compound & space group & method & E_form [eV/atom] \\
\hline
ordered Hf0.8Ti0.2C & R-3m & SevenNet-l3i5 (machine-learned potential) & -0.96 \\